Relaxed structures from a DFT study of Sc on Si's site next to interstitial C in SiC (P63mc)

They can include metastable forms and reference structures, such as a clean host or a free molecule. Learned potentials proposed many of the starting structures, and made any amorphous part.

A periodic cell (C201ScSi199, net moment 1 μB), relaxed in DD-r2SCAN (15.1% exact exchange):
401
Lattice="15.3472 0 0 -7.6736 13.291 0 0 0 20.0951" pbc="T T T"
Si 6.136 5.315 0.001
Si 4.601 7.973 0
Si 7.671 7.973 -0.002
Si 3.067 10.632 0.001
Si 6.135 10.632 -0.002
Si -1.539 13.289 0.05
C 3.034 0.006 1.852
C 9.23 0.007 1.862
C 12.28 0.002 1.877
C 15.335 0.002 1.873
C 1.528 2.659 1.878
C 4.581 2.674 1.859
C 7.691 2.674 1.862
C 10.744 2.659 1.882
C 13.81 2.659 1.88
C -0.004 5.315 1.88
C 3.061 5.318 1.878
C 6.135 5.315 1.886
C 9.211 5.318 1.877
C 12.277 5.314 1.88
C -1.538 7.969 1.878
C 1.532 7.967 1.878
C 4.6 7.972 1.883
C 7.669 7.971 1.881
C 10.738 7.964 1.873
C -3.082 10.6 1.852
C 0.002 10.606 1.859
C 3.066 10.631 1.886
C 6.133 10.631 1.881
C 9.2 10.629 1.88
C -1.543 13.287 1.994
Si -0.005 1.771 2.508
Si 3.062 1.77 2.502
Si 9.209 1.773 2.509
Si 12.278 1.772 2.511
Si 6.136 1.866 2.499
Si -1.537 4.43 2.51
Si 1.53 4.43 2.509
Si 4.592 4.439 2.514
Si 7.68 4.442 2.515
Si 10.743 4.431 2.511
Si -3.074 7.085 2.508
Si -0.003 7.086 2.509
Si 3.064 7.086 2.51
Si 6.134 7.087 2.512
Si 9.205 7.085 2.507
Si -4.618 9.728 2.509
Si -1.541 9.742 2.502
Si 1.536 9.732 2.514
Si 4.6 9.744 2.512
Si 7.666 9.743 2.509
Si -3.169 12.348 2.491
Si -6.163 12.403 2.509
Si 0.079 12.356 2.499
Si 3.082 12.406 2.515
Si 6.134 12.404 2.507
C 6.139 2.062 4.323
C -3.354 12.241 4.302
C 0.251 12.261 4.323
C -0.006 1.772 4.4
C 3.067 1.763 4.396
C 9.21 1.773 4.405
C 12.283 1.775 4.403
C -1.535 4.43 4.402
C 1.529 4.43 4.401
C 10.747 4.434 4.403
C 4.572 4.472 4.405
C 7.703 4.477 4.403
C -3.073 7.084 4.401
C -0.004 7.084 4.401
C 3.065 7.087 4.4
C 6.132 7.09 4.401
C 9.2 7.087 4.395
C -4.647 9.686 4.395
C -1.544 9.749 4.396
C 1.554 9.699 4.405
C 4.602 9.741 4.401
C 7.657 9.737 4.398
C -6.213 12.399 4.395
C 3.124 12.407 4.403
C 6.133 12.4 4.395
Sc -1.556 13.279 4.585
Si 12.3 0 5.021
Si -1.533 2.662 5.022
Si 1.532 2.655 5.017
Si 4.592 2.701 5.006
Si 7.688 2.71 5.017
Si 10.749 2.662 5.023
Si -3.066 5.317 5.022
Si -0.003 5.315 5.021
Si 3.056 5.33 5.022
Si 6.137 5.32 5.017
Si 9.22 5.336 5.021
Si 10.725 7.95 5.02
Si -1.539 7.974 5.017
Si 1.54 7.956 5.022
Si 4.599 7.972 5.02
Si 7.666 7.97 5.018
Si -3.133 10.588 5.001
Si 0.031 10.602 5.006
Si 3.071 10.63 5.017
Si 6.131 10.629 5.018
Si 9.188 10.621 5.01
Si -4.675 13.259 5.001
Si 1.587 13.279 5.017
Si 7.643 13.289 5.02
C 6.78 0.37 6.614
C 9.348 0.004 6.918
C 12.322 0 6.909
C 4.607 2.645 6.907
C -1.525 2.662 6.91
C 1.532 2.658 6.907
C 10.768 2.673 6.916
C 7.747 2.778 6.918
C -3.061 5.323 6.91
C 0.003 5.319 6.908
C 3.066 5.318 6.91
C 6.136 5.313 6.908
C 9.23 5.355 6.909
C -1.537 7.973 6.907
C 1.534 7.971 6.91
C 4.599 7.972 6.907
C 7.664 7.97 6.905
C 10.727 7.956 6.907
C -3.137 10.552 6.899
C -0.011 10.642 6.907
C 3.065 10.633 6.908
C 6.13 10.627 6.905
C 9.183 10.619 6.901
C -1.986 13.031 6.883
C -4.708 13.274 6.899
C 7.649 13.287 6.907
Si 1.481 0.885 7.536
Si 10.835 0.896 7.547
Si 13.824 0.89 7.542
Si 6.152 3.547 7.547
Si 0.004 3.55 7.536
Si 3.065 3.55 7.536
Si 9.263 3.62 7.547
Si 12.298 3.556 7.539
Si -1.528 6.204 7.536
Si 1.534 6.203 7.541
Si 4.603 6.202 7.534
Si 7.674 6.204 7.535
Si 10.752 6.211 7.542
Si -3.098 8.815 7.536
Si 0.003 8.855 7.536
Si 3.068 8.861 7.534
Si 6.133 8.858 7.533
Si 9.197 8.851 7.533
Si -4.642 11.498 7.532
Si 1.543 11.529 7.547
Si 4.606 11.519 7.535
Si 7.659 11.515 7.533
Si 4.416 0.903 7.561
Si 8.021 1.087 7.616
Si -1.614 11.348 7.561
C 1.528 0.888 9.429
C 4.589 0.891 9.424
C 7.719 0.913 9.442
C 10.767 0.896 9.438
C 13.819 0.891 9.433
C 0.005 3.548 9.428
C 3.07 3.546 9.427
C 6.145 3.543 9.436
C 9.228 3.561 9.438
C 12.29 3.552 9.43
C -1.529 6.205 9.428
C 1.537 6.204 9.43
C 4.606 6.202 9.427
C 7.677 6.202 9.428
C 10.75 6.207 9.433
C -3.072 8.854 9.429
C 0.002 8.861 9.427
C 3.07 8.863 9.427
C 6.138 8.861 9.425
C 9.207 8.859 9.426
C -4.61 11.516 9.426
C -1.538 11.504 9.424
C 1.536 11.526 9.436
C 4.605 11.522 9.428
C 7.671 11.519 9.426
Si 6.148 0.006 10.007
Si 1.535 2.66 10.05
Si 0.003 5.319 10.05
Si 3.071 5.319 10.049
Si -1.534 7.974 10.05
Si 1.537 7.975 10.049
Si 4.605 7.975 10.047
Si 7.672 7.975 10.048
Si 6.138 10.632 10.048
Si 9.202 10.63 10.048
Si 9.239 0.002 10.07
Si 12.292 0.001 10.058
Si 15.346 -0.001 10.053
Si -1.527 2.662 10.052
Si 4.604 2.667 10.053
Si 7.69 2.684 10.07
Si 10.76 2.669 10.058
Si -3.063 5.322 10.052
Si 6.141 5.32 10.05
Si 9.216 5.329 10.058
Si 10.741 7.975 10.053
Si -3.082 10.625 10.054
Si 0.007 10.629 10.053
Si 3.074 10.633 10.05
Si -4.617 13.285 10.054
C 0.002 -0.001 11.935
C 3.07 0 11.933
C 6.147 0.005 11.904
C 9.219 0.003 11.943
C 12.284 0 11.939
C -1.531 2.66 11.934
C 1.537 2.659 11.932
C 4.606 2.659 11.933
C 7.681 2.667 11.943
C 10.75 2.662 11.939
C -3.066 5.319 11.934
C 0.002 5.318 11.932
C 3.072 5.317 11.932
C 6.141 5.318 11.934
C 9.211 5.322 11.939
C -4.604 7.977 11.935
C -1.533 7.977 11.932
C 1.536 7.977 11.932
C 4.605 7.975 11.931
C 7.673 7.976 11.932
C -6.139 10.633 11.932
C -3.07 10.634 11.933
C 0.002 10.635 11.933
C 3.072 10.634 11.934
C 6.139 10.633 11.932
Si 0.002 1.772 12.562
Si 3.071 1.773 12.561
Si 6.143 1.774 12.556
Si 9.216 1.777 12.568
Si 12.284 1.774 12.565
Si -1.532 4.432 12.562
Si 1.536 4.432 12.56
Si 4.606 4.432 12.563
Si 7.676 4.438 12.569
Si 10.747 4.435 12.565
Si -3.068 7.091 12.562
Si 0.002 7.09 12.56
Si 3.071 7.09 12.56
Si 6.139 7.091 12.562
Si 9.208 7.093 12.565
Si -4.605 9.748 12.563
Si -1.533 9.748 12.561
Si 1.537 9.748 12.563
Si 4.606 9.746 12.562
Si 7.673 9.747 12.561
Si -6.138 12.404 12.563
Si -3.064 12.409 12.552
Si 0.003 12.408 12.556
Si 3.077 12.404 12.569
Si 6.142 12.403 12.565
C 0.001 1.772 14.449
C 3.071 1.773 14.449
C 6.141 1.771 14.447
C 1.536 4.431 14.448
C -3.069 7.09 14.449
C 0.001 7.089 14.448
C 3.07 7.089 14.449
C -1.534 9.748 14.449
C -3.065 12.408 14.444
C 0 12.408 14.447
C 9.211 1.774 14.454
C 12.28 1.772 14.452
C -1.534 4.431 14.45
C 4.605 4.43 14.451
C 7.674 4.432 14.455
C 10.744 4.433 14.452
C 6.139 7.089 14.451
C 9.208 7.091 14.451
C -4.603 9.749 14.451
C 1.534 9.748 14.451
C 4.604 9.747 14.451
C 7.673 9.747 14.45
C -6.137 12.405 14.451
C 3.071 12.405 14.455
C 6.14 12.404 14.451
Si 0.001 0 15.071
Si 3.072 0.001 15.07
Si 6.14 0.001 15.072
Si 9.208 0.001 15.074
Si 12.28 0 15.073
Si -1.533 2.659 15.071
Si 1.535 2.659 15.069
Si 4.605 2.657 15.072
Si 7.674 2.658 15.074
Si 10.746 2.66 15.072
Si -3.068 5.318 15.071
Si 0.001 5.317 15.07
Si 3.07 5.317 15.07
Si 6.139 5.318 15.073
Si 9.209 5.319 15.073
Si -4.604 7.976 15.071
Si -1.534 7.975 15.069
Si 1.535 7.975 15.07
Si 4.604 7.975 15.072
Si 7.673 7.975 15.073
Si -6.139 10.633 15.072
Si -3.067 10.635 15.07
Si -0.001 10.635 15.072
Si 3.07 10.632 15.073
Si 6.139 10.632 15.073
C 1.533 2.659 16.949
C -1.535 7.973 16.949
C 3.071 0.001 16.955
C 6.138 0 16.956
C 9.205 0.001 16.958
C 12.278 0 16.953
C 15.346 -0.001 16.951
C -1.535 2.659 16.953
C 4.604 2.656 16.956
C 7.673 2.656 16.958
C 10.744 2.659 16.952
C -3.069 5.317 16.953
C 0 5.317 16.952
C 3.069 5.317 16.952
C 6.138 5.317 16.955
C 9.208 5.317 16.953
C 1.535 7.974 16.952
C 4.603 7.974 16.955
C 7.672 7.974 16.955
C 10.741 7.974 16.951
C -3.068 10.634 16.955
C -0.003 10.634 16.956
C 3.069 10.632 16.955
C 6.137 10.632 16.955
C 9.206 10.632 16.953
Si 1.532 0.888 17.577
Si 4.607 0.883 17.591
Si 7.668 0.883 17.593
Si 10.744 0.888 17.58
Si 13.812 0.887 17.581
Si -0.001 3.545 17.581
Si 3.066 3.545 17.578
Si 6.138 3.545 17.584
Si 9.21 3.545 17.58
Si 12.278 3.545 17.582
Si -1.535 6.202 17.581
Si 1.534 6.202 17.581
Si 4.603 6.202 17.584
Si 7.672 6.202 17.584
Si 10.743 6.202 17.581
Si -3.07 8.858 17.576
Si -0.001 8.858 17.578
Si 3.068 8.86 17.584
Si 6.137 8.86 17.584
Si 9.207 8.86 17.582
Si -4.607 11.518 17.58
Si -1.536 11.524 17.591
Si 1.535 11.518 17.584
Si 4.603 11.519 17.584
Si 7.672 11.518 17.582
C 1.526 0.889 19.46
C 4.606 0.882 19.487
C 7.666 0.882 19.49
C 10.745 0.889 19.465
C 13.809 0.887 19.467
C -0.003 3.545 19.469
C 3.062 3.546 19.463
C 6.137 3.544 19.47
C 9.212 3.545 19.465
C 12.277 3.544 19.471
C -1.536 6.2 19.469
C 1.532 6.201 19.468
C 4.602 6.201 19.473
C 7.672 6.201 19.473
C 10.742 6.2 19.467
C -3.071 8.852 19.46
C -0.003 8.854 19.463
C 3.067 8.86 19.473
C 6.136 8.859 19.473
C 9.206 8.858 19.471
C -4.609 11.516 19.466
C -1.538 11.523 19.487
C 1.533 11.518 19.47
C 4.601 11.519 19.473
C 7.67 11.518 19.471
Si 3.055 0.002 20.08
Si 9.215 0.002 20.086
Si 12.277 0.001 20.091
Si 15.342 0.001 20.088
Si 1.53 2.659 20.089
Si 4.594 2.664 20.084
Si 7.679 2.664 20.086
Si 10.743 2.659 20.092
Si 13.81 2.658 20.092
Si -0.002 5.315 20.092
Si 3.065 5.316 20.091
Si 9.209 5.316 20.091
Si 12.276 5.315 20.092
Si -1.537 7.971 20.089
Si 1.532 7.971 20.091
Si 10.741 7.97 20.088
Si -3.076 10.62 20.08
Si -0.001 10.622 20.084
Si 9.204 10.631 20.092

A periodic cell (C201ScSi199, charge -1), relaxed in DD-r2SCAN (15.1% exact exchange):
401
Lattice="15.3472 0 0 -7.6736 13.291 0 0 0 20.0951" pbc="T T T"
Si 12.274 0.001 -0.001
Si 10.741 2.657 0
Si 13.808 2.657 -0.001
Si -0.004 5.315 -0.002
Si 6.135 5.312 0.004
Si 9.207 5.313 -0.001
Si 12.275 5.314 -0.001
Si 4.6 7.972 0.002
Si 7.67 7.972 0.001
Si 3.064 10.632 0.004
Si 6.134 10.632 0.001
Si 9.204 10.631 -0.002
Si -1.541 13.288 0.044
C 3.03 0.008 1.839
C -3.083 10.595 1.839
C 9.224 0.006 1.86
C 12.275 0.001 1.879
C 15.333 0 1.873
C 1.525 2.658 1.877
C 4.578 2.671 1.852
C 7.686 2.669 1.86
C 10.741 2.657 1.884
C 13.807 2.658 1.881
C -0.005 5.314 1.881
C 3.06 5.317 1.878
C 6.134 5.312 1.887
C 9.207 5.315 1.879
C 12.274 5.313 1.881
C -1.54 7.967 1.877
C 1.53 7.967 1.878
C 4.598 7.972 1.884
C 7.667 7.97 1.881
C 10.736 7.963 1.873
C -0.002 10.604 1.852
C 3.063 10.631 1.887
C 6.131 10.63 1.881
C 9.2 10.628 1.879
C -1.548 13.284 1.965
Si -0.007 1.769 2.509
Si 3.062 1.766 2.5
Si 6.129 1.849 2.499
Si 9.202 1.769 2.514
Si 12.274 1.771 2.513
Si -1.539 4.428 2.511
Si 1.529 4.428 2.51
Si 4.591 4.432 2.517
Si 7.676 4.432 2.523
Si 10.74 4.428 2.513
Si -3.076 7.085 2.509
Si -0.005 7.085 2.51
Si 3.062 7.084 2.512
Si 6.133 7.084 2.514
Si 9.204 7.083 2.51
Si -4.616 9.731 2.51
Si -1.544 9.744 2.5
Si 1.529 9.735 2.517
Si 4.597 9.744 2.514
Si 7.665 9.742 2.51
Si -3.168 12.349 2.478
Si -6.159 12.404 2.51
Si 0.061 12.359 2.499
Si 3.071 12.407 2.523
Si 6.131 12.405 2.51
C 6.128 2.064 4.303
C -3.38 12.226 4.256
C 0.248 12.25 4.303
C -0.008 1.771 4.401
C 3.064 1.761 4.394
C 9.206 1.771 4.408
C 12.28 1.774 4.405
C -1.537 4.429 4.402
C 1.527 4.428 4.401
C 10.745 4.431 4.405
C 4.569 4.469 4.406
C 7.7 4.465 4.41
C -3.075 7.082 4.401
C -0.006 7.084 4.401
C 3.063 7.085 4.402
C 6.131 7.087 4.403
C 9.199 7.083 4.397
C -4.648 9.683 4.394
C -1.548 9.748 4.394
C 1.551 9.698 4.406
C 4.599 9.741 4.403
C 7.655 9.736 4.398
C -6.216 12.4 4.394
C 3.112 12.411 4.41
C 6.129 12.4 4.397
Sc -1.571 13.271 4.674
Si 12.292 -0.001 5.023
Si -1.535 2.66 5.023
Si 1.534 2.65 5.017
Si 4.595 2.692 5.007
Si 7.671 2.68 5.031
Si 10.741 2.658 5.025
Si -3.068 5.316 5.023
Si -0.004 5.315 5.021
Si 3.056 5.328 5.023
Si 6.137 5.312 5.018
Si 9.214 5.33 5.023
Si -1.542 7.979 5.017
Si 1.538 7.958 5.023
Si 4.597 7.971 5.02
Si 7.665 7.968 5.018
Si 10.724 7.95 5.02
Si -3.134 10.604 4.999
Si 0.025 10.609 5.007
Si 3.065 10.634 5.018
Si 6.129 10.629 5.018
Si 9.19 10.622 5.008
Si -4.661 13.25 4.999
Si 1.552 13.279 5.03
Si 7.643 13.287 5.02
C 6.856 0.415 6.579
C -1.973 13.039 6.78
C 9.357 0.003 6.932
C 12.326 0.002 6.911
C 4.613 2.637 6.909
C -1.523 2.663 6.911
C 1.535 2.656 6.907
C 10.77 2.674 6.919
C 7.75 2.786 6.932
C -3.06 5.325 6.911
C 0.004 5.319 6.908
C 3.067 5.315 6.912
C 6.136 5.313 6.91
C 9.234 5.358 6.911
C -1.537 7.977 6.907
C 1.532 7.974 6.912
C 4.599 7.972 6.908
C 7.664 7.97 6.906
C 10.73 7.959 6.908
C -3.137 10.56 6.899
C 3.065 10.633 6.91
C 6.13 10.628 6.906
C 9.183 10.619 6.9
C -0.015 10.652 6.909
C -4.701 13.27 6.899
C 7.653 13.288 6.908
Si 1.495 0.881 7.533
Si 4.475 0.858 7.536
Si 10.835 0.895 7.549
Si 13.828 0.89 7.541
Si 0.009 3.549 7.534
Si 3.076 3.539 7.533
Si 6.153 3.542 7.548
Si 9.262 3.62 7.549
Si 12.299 3.557 7.538
Si -1.526 6.208 7.534
Si 1.536 6.203 7.539
Si 4.604 6.2 7.533
Si 7.675 6.203 7.534
Si 10.754 6.215 7.541
Si -3.094 8.83 7.533
Si -0.001 8.869 7.533
Si 3.067 8.862 7.533
Si 6.134 8.858 7.531
Si 9.199 8.853 7.53
Si -1.624 11.421 7.536
Si -4.636 11.501 7.527
Si 1.54 11.533 7.548
Si 4.605 11.521 7.534
Si 7.662 11.516 7.53
Si 8.02 1.087 7.651
C 1.532 0.888 9.428
C 4.597 0.893 9.422
C 10.772 0.898 9.443
C 13.823 0.891 9.434
C 0.007 3.549 9.427
C 3.073 3.546 9.427
C 6.148 3.544 9.441
C 9.232 3.564 9.443
C 12.293 3.553 9.431
C -1.527 6.207 9.427
C 1.538 6.205 9.43
C 4.607 6.203 9.427
C 7.678 6.203 9.429
C 10.753 6.209 9.434
C -3.069 8.857 9.428
C 0.003 8.863 9.427
C 3.071 8.864 9.427
C 6.139 8.861 9.425
C 9.208 8.86 9.425
C -4.607 11.518 9.424
C -1.532 11.509 9.422
C 1.539 11.527 9.441
C 4.607 11.523 9.429
C 7.673 11.52 9.425
C 7.729 0.918 9.475
Si 0.004 0 10.05
Si 6.151 0.007 10.007
Si -1.524 2.663 10.05
Si 1.539 2.659 10.046
Si 4.607 2.661 10.048
Si -3.06 5.323 10.05
Si 0.005 5.32 10.047
Si 3.073 5.317 10.046
Si 6.143 5.319 10.049
Si -4.602 7.979 10.05
Si -1.532 7.978 10.046
Si 1.537 7.977 10.046
Si 4.605 7.976 10.045
Si 7.674 7.976 10.046
Si -6.14 10.633 10.044
Si -3.072 10.632 10.046
Si 0.003 10.634 10.048
Si 3.073 10.635 10.049
Si 6.14 10.633 10.046
Si -4.606 13.29 10.046
Si 9.243 0.004 10.078
Si 12.295 0.003 10.057
Si 7.694 2.687 10.078
Si 10.762 2.67 10.059
Si 9.219 5.33 10.057
C 0.004 0 11.935
C 3.072 0.001 11.931
C 6.149 0.006 11.909
C 12.287 0 11.94
C -1.529 2.661 11.934
C 1.539 2.66 11.932
C 4.608 2.661 11.933
C 10.752 2.664 11.941
C -3.064 5.321 11.934
C 0.003 5.319 11.932
C 3.073 5.318 11.931
C 6.142 5.32 11.935
C 9.213 5.324 11.94
C -4.603 7.979 11.935
C -1.532 7.978 11.932
C 1.537 7.977 11.931
C 4.606 7.976 11.931
C 7.675 7.977 11.932
C -6.138 10.634 11.931
C -3.067 10.635 11.931
C 0.004 10.636 11.933
C 3.074 10.635 11.935
C 6.141 10.633 11.932
C 9.225 0.002 11.952
C 7.683 2.672 11.952
Si 0.005 1.773 12.56
Si 3.073 1.774 12.558
Si 6.144 1.775 12.557
Si 9.218 1.778 12.571
Si 12.285 1.774 12.565
Si -1.531 4.433 12.561
Si 1.538 4.432 12.558
Si 4.607 4.432 12.561
Si 7.678 4.441 12.572
Si 10.748 4.436 12.565
Si -3.067 7.093 12.56
Si 0.003 7.091 12.558
Si 3.072 7.09 12.559
Si 6.14 7.091 12.561
Si 9.21 7.095 12.563
Si 1.538 9.749 12.561
Si 4.607 9.747 12.561
Si 7.675 9.748 12.56
Si -4.602 9.751 12.56
Si -1.532 9.75 12.558
Si -6.135 12.405 12.56
Si -3.061 12.41 12.55
Si 0.005 12.409 12.557
Si 3.08 12.404 12.572
Si 6.145 12.404 12.563
C 0.001 1.772 14.449
C 3.071 1.773 14.448
C 6.141 1.772 14.448
C -1.533 4.432 14.45
C 1.536 4.432 14.447
C -3.069 7.09 14.449
C 0.002 7.09 14.447
C 3.071 7.09 14.448
C -4.603 9.749 14.449
C -1.533 9.748 14.448
C 7.674 9.747 14.449
C -6.136 12.405 14.449
C -3.065 12.408 14.443
C 0.001 12.407 14.448
C 9.212 1.775 14.457
C 12.281 1.773 14.453
C 4.606 4.431 14.451
C 7.675 4.434 14.458
C 10.745 4.433 14.453
C 6.139 7.09 14.451
C 9.208 7.092 14.451
C 1.536 9.748 14.451
C 4.605 9.747 14.451
C 3.073 12.405 14.458
C 6.141 12.404 14.451
Si 0.001 0 15.069
Si 3.073 0.001 15.068
Si 6.141 0.001 15.071
Si 9.209 0.001 15.074
Si 12.281 0 15.074
Si -1.532 2.659 15.071
Si 1.536 2.659 15.067
Si 4.606 2.658 15.071
Si 7.675 2.659 15.074
Si 10.746 2.661 15.073
Si -3.068 5.318 15.071
Si 0.002 5.318 15.069
Si 3.07 5.318 15.069
Si 6.139 5.319 15.074
Si 9.209 5.32 15.074
Si -4.604 7.977 15.069
Si -1.533 7.975 15.067
Si 1.536 7.975 15.069
Si 4.604 7.975 15.072
Si 7.673 7.976 15.073
Si -6.139 10.633 15.07
Si -3.067 10.636 15.068
Si 0 10.635 15.071
Si 3.071 10.632 15.074
Si 6.14 10.632 15.073
C 15.344 -0.001 16.95
C 1.532 2.66 16.947
C -1.535 7.972 16.947
C 10.74 7.973 16.95
C 3.069 0.001 16.951
C 6.138 0 16.953
C 9.206 0 16.957
C 12.277 -0.001 16.954
C -1.535 2.659 16.953
C 4.603 2.657 16.954
C 7.672 2.656 16.957
C 10.744 2.659 16.952
C -3.07 5.316 16.953
C -0.001 5.316 16.951
C 3.068 5.317 16.951
C 6.137 5.317 16.955
C 9.207 5.317 16.954
C 1.535 7.974 16.951
C 4.602 7.974 16.955
C 7.671 7.974 16.955
C -3.069 10.633 16.951
C -0.002 10.633 16.954
C 3.069 10.631 16.955
C 6.137 10.632 16.955
C 9.205 10.632 16.951
Si 1.53 0.888 17.575
Si 4.606 0.883 17.588
Si 7.668 0.883 17.592
Si 10.743 0.887 17.582
Si 13.811 0.886 17.582
Si -0.002 3.544 17.581
Si 3.065 3.545 17.578
Si 6.137 3.545 17.584
Si 9.209 3.544 17.582
Si 12.277 3.544 17.584
Si -1.536 6.202 17.581
Si 1.533 6.202 17.582
Si 4.602 6.202 17.585
Si 7.672 6.202 17.586
Si 10.742 6.202 17.582
Si -3.071 8.856 17.575
Si -0.002 8.858 17.578
Si 3.068 8.86 17.585
Si 6.137 8.86 17.586
Si 9.206 8.86 17.583
Si -4.607 11.517 17.579
Si -1.536 11.523 17.588
Si 1.534 11.518 17.584
Si 4.602 11.518 17.586
Si 7.672 11.518 17.583
C 1.522 0.89 19.455
C 4.603 0.882 19.478
C 7.665 0.881 19.483
C 10.743 0.888 19.465
C 13.807 0.886 19.468
C -0.005 3.544 19.469
C 3.059 3.546 19.46
C 6.135 3.544 19.469
C 9.21 3.544 19.465
C 12.275 3.543 19.471
C -1.538 6.198 19.469
C 1.531 6.2 19.468
C 4.601 6.201 19.474
C 7.67 6.2 19.473
C 10.74 6.198 19.468
C -3.073 8.848 19.455
C -0.004 8.852 19.46
C 3.066 8.859 19.474
C 6.135 8.859 19.473
C 9.204 8.858 19.47
C -4.611 11.516 19.462
C -1.539 11.52 19.478
C 1.532 11.517 19.469
C 4.6 11.518 19.473
C 7.669 11.518 19.47
Si 3.052 0.003 20.076
Si 9.211 0.002 20.089
Si 15.34 0.001 20.09
Si 1.528 2.658 20.09
Si 4.592 2.661 20.083
Si 7.676 2.66 20.089
Si 3.064 5.315 20.093
Si -1.539 7.97 20.09
Si 1.53 7.971 20.093
Si 10.74 7.969 20.09
Si -3.076 10.617 20.076
Si -0.004 10.621 20.083
